First-principles data

Calculations on Zr5Sn3 (space group P63/mcm) with r2SCAN+rVV10 yield an average volume per atom of 22.6 Å³/atom.

With r2SCAN+D4, we obtain for CdSiAsP (space group Cc) a net magnetic moment μ of 0.00 μB/atom.

Calculations on ordered Ga$_{0.75}$Al$_{0.25}$N (space group Pm) with a search for surface states (r2SCAN) yield a calculated extension of empty surface states into the gap from the conduction band edge of 0.31 eV, a calculated extension of filled surface states into the gap from the valence band edge of 0.18 eV and a calculated energy range of the band gap covered by surface states of 0.49 eV.

Calculations on LaPd$_{2}$Ga (space group Pnma) with DFT (r2SCAN) yield a compression modulus of 100 GPa.

Calculations on Pb2SnO6 (space group C2/c) with DFT (r2SCAN) yield a net magnetic moment μ of 0.00 μB/atom.

Calculations on the (100) surface of Tl2Cu2SnTe4 (space group Fmm2) with r2SCAN+rVV10 (remark: perhaps lowered by a distortion) yield a surface energy of 0.34 J/m2.

Calculations on HfMoO$_{4}$ (space group Cmmm) with r2SCAN+rVV10 (remark: the magnetic order is undecided) yield a maximum local magnetic moment of 1.15 μB, a saturation magnetic polarisation J$_{s}$ of 0.33 T and an energy of the lowest non-ferromagnetic order relative to the ferromagnetic state of 2 meV per magnetic atom.

Calculations on YRu$_{2}$Si$_{2}$ (space group I4/mmm) with r2SCAN, harmonic yield a lowest zone-center optical phonon frequency from r2SCAN (imaginary modes shown as negative) of 140 1/cm, a r2SCAN wavenumber of the highest optical mode at Γ excluding the non-analytical term of 400 1/cm, a lowest phonon frequency at cell-doubling wave vectors from r2SCAN (negative values denote imaginary modes) of 91 1/cm, a frequency of the leading phonon instability in r²SCAN (negative, 0 if no mode is unstable) of 0 1/cm, an upper limit of the r2SCAN phonon spectrum of 400 1/cm and a ⟨ω$_{ph}$⟩ (r2SCAN) of 242 1/cm.

Calculations on Sr$_{4}$Ta$_{2}$O$_{9}$ (space group P$\bar{3}$c1) with DD-r2SCANH with spin-orbit coupling yield a calculated E$_{g}$ of 7.11 eV. In the lab, Sr4Ta2O9 (cubic) shows a band gap of 4.81 eV (powder).

Calculations on a (210)-oriented V$_{2}$RuGe surface (space group F$\bar{4}$3m) with DFT (r2SCAN) yield an E$_{vac}$ − E$_{F}$ of 4.04 eV.

With r2SCAN, of the electrons alone, at long wavelengths, we obtain for In$_{6}$MoO$_{12}$ (space group R$\bar{3}$) a RI of 2.279 and an optical anisotropy Δn of 0.081.

With DFT (r2SCAN), we obtain for Ba(OH)2·3H2O (space group Pnma) a net magnetic moment μ of 0.00 μB/atom.

Calculations on FeTa$_{2}$S$_{6}$ (space group P$\bar{3}$1m) with r2SCAN+rVV10 yield an E$_{exf}$ of 22.1 meV Å⁻² and an exfoliation energy without dispersion correction of 4.8 meV Å⁻².

Calculations on Cu$_{2}$ZnSiTe$_{2}$S$_{2}$ (space group C2) with HSE06 with spin-orbit coupling where it matters, at 300 K yield a HSE06 hole DOS mass of 0.60 m_0.

With QSGW, we obtain for YBiTe3 (space group R3m) a minimum vertical gap E$_{g}$,dir in qsGW of 1.50 eV.

With r2SCAN with spin-orbit coupling, we obtain for ordered LaI$_{1.5}$Cl$_{1.5}$ (space group P$\bar{6}$) a r2SCAN Rashba fraction of the CBM spin texture of 0.00 % and a valley splitting at the valence band maximum (r2SCAN) of 0.000 meV.

With DFT (PBEsol), we obtain for Nb$_{6}$Co$_{7}$ mu phase a formation energy from the elements of -0.21 eV/atom.

Calculations on a (10$\bar{2}$)-oriented Zn$_{2}$TeCl$_{3}$ surface (space group P2$_{1}$/c) (against: TiO2) with r2SCAN+rVV10 yield an ionization energy (IE) calculated with a semilocal XC functional of 7.14 eV and an electron affinity at the semilocal level of 4.35 eV.

With DFT (r2SCAN), we obtain for a (010)-oriented CrB-type TiB surface a surface energy of 2.06 J/m2.

With DFT (r2SCAN), we obtain for a (0001)-oriented GaAlO$_{3}$ surface (space group R32) a surface energy of 1.52 J/m2.

With DFT (r2SCAN), we obtain for B as a dilute alloying solute in ZrAl$_{4}$C$_{4}$ (space group P$\bar{3}$m1) a heat of solution of boron on the carbon sublattice of 0.87 eV, an enthalpy of solution of B substituting for C at the solubility limit of 1.39 eV and a volume change per B atom substituting for C of 4.0 Å³.

Calculations on ScAuGe (space group P6$_{3}$mc) with r2SCAN+rVV10 yield a net magnetic moment μ of 0.00 μB/atom.

With DFT (r2SCAN), we obtain for a (201)-oriented CaPtSn surface (space group Pnma) an E$_{vac}$ − E$_{F}$ of 3.49 eV.

Calculations on Ce$_{2}$BiTe (space group P4/mmm) with r2SCAN+rVV10 yield a ρ of 7.49 g/cm3, a ΔE vs. competing phases of -4 meV/atom, an E$_{coh}$ per atom of 4.87 eV/atom and a D(E$_{F}$) of 0.68 per eV per atom.